We ran r2SCAN+rVV10 on the (0001) facet of trigonal Pb2Cd(BO3)2 (space group #147) (against: CdTe) and found that its semilocal ionisation energy is 5.04 eV and its semilocal electron affinity is 1.56 eV.

When B-doped diamond (C) with a dopant concentration of 10^20.35 cm⁻³, annealed at 700 °C after growth at 1700 °C and a hydrogen pressure of 10^−1 bar is calculated with HSE (25% exact exchange, 33% in cubic BN) defect energies in mass action (remark: hydrogen from H2 or its compound with the anion, whichever gives it the lower chemical potential), the log10 of the holes per cm³ is 19.70 and the supersaturation is 0.476 eV.

We ran our DFT code (r2SCAN) on Be-doped (10^16.87 cm⁻³) GaAs alloyed with 40% GaP and grown at 720 °C with an anion share of 0.5 and found that its log10 of the holes per cm³ is 16.85, its log10 of the solubility per cm³ is 20.28 and its supersaturation is -1.21 eV.

When aluminum-doped zinc-blende SiC (N_Al = 10^19.5 cm⁻³, T_growth = 1800 °C, anion share = 0.8) is calculated with HSE06 defect energies with charge correction, the acceptor level is 0.0999 eV.

We ran r2SCAN+rVV10 on LiB (space group R-3m) and found that its volume is 11.3 Å³ per atom.

We ran r2SCAN meta-GGA on Co2BeSi (space group Fm-3m) and found that its density is 6.85 g/cm³, its energy above competing phases is -53 meV/atom, its cohesive energy is 4.98 eV/atom and its states at Fermi level is 0.28 per eV per atom.

We ran VASP (PBE, half hole) on H–Si(NH)–S–Si–Cl dimers at +0.5% strain and found that its N 1s shift is -1.56 eV and its Si 2p shift of the left atom is 0.67 eV.

When the (101) facet of orthorhombic SrPdSb (space group #62) is calculated with r2SCAN+rVV10, the surface energy is 0.73 J/m².

When tetragonal ordered GaSb0.25As0.75 (space group #121) is calculated with r2SCAN+rVV10, the net magnetic moment is 0.00 μB per atom.

When trigonal SrCd2Br6 (space group #162) is calculated with HSE06 hybrid DFT, the calculated least direct gap is 4.22 eV.

When the (11-21) facet of hexagonal BiTaBr6 (space group #187) is calculated with optB86b-vdW, the surface energy is 0.05 J/m².

When cubic Pt2ZrIn (space group #225) is calculated with r2SCAN meta-GGA, the calculated band gap is 0.00 eV.

We ran r2SCAN meta-GGA on orthorhombic LuOs2BC (space group #63) and found that its calculated band gap is 0.00 eV.

We ran DFT (PBE) on the (0001) facet of hexagonal ScAuSi (space group #187) and found that its surface energy is 1.26 J/m².

When the (111) surface of antifluorite Li2S (space group Fm-3m) is calculated with r2SCAN+rVV10, the surface energy is 0.48 J/m².

We ran DFT (PBEsol) on hexagonal La2RhCuAs2 (space group #187) and found that its net magnetic moment is 0.00 μB per atom.

When fourfold Cl beside Ge and Sc in Y2O3 at Δμ(O) = −4 eV is calculated with VASP (PBEsol, Makov-Payne), the relaxation energy of the first electron is 1.39 eV, the optical depth of the first electron is 2.99 eV and the correlation energy U is -0.598 eV.

We ran derived from our DFT code (HSE06), and from the study of doping limits (r2SCAN+rVV10, against HSE06's band edges) on Cs2PdBr4 (space group P4/mmm) and found that its span between the two doping limits is 1.05 eV.

When the (331) surface of V2ReTc (space group Fm-3m) is calculated with r2SCAN+rVV10, the surface energy is 3.93 J/m².

We ran HSE06 hybrid DFT on rhombohedral YRhO3 (space group #167) and found that its calculated least direct gap is 2.70 eV.

We ran r2SCAN+D4 on tetragonal CuXeI (space group #129) and found that its formation energy is -0.14 eV per atom.

When the (110) facet of cubic Gd2RuPd (space group #225) is calculated with PET-MAD, the transition-state energy for splitting N2 by a learned potential, which relaxed the structures is 0.22 eV, the adsorption energy of whole N2 by a learned potential, which relaxed the structures is -1.29 eV and the energy of N2's fragments side by side by a learned potential, which relaxed the structures is -0.17 eV.

We ran RPBE on +0.5% strained Os(0001) at 10000 Pa and 230 °C (remark: counted from water less hydrogen) and found that its energy of adsorbed O is -0.06 eV.

When fluorite-type lead(IV) oxide is calculated with DFT (PBE), the density is 10.05 g/cm³, the energy above competing phases is 110 meV/atom, the cohesive energy is 3.75 eV/atom and the states at Fermi level is 0.20 per eV per atom. As measured, PbO2 (P42/mnm) has a density of 9.38 g/cm³ (given as specific gravity) and a cohesive energy of 3.34 eV per atom (heats of formation).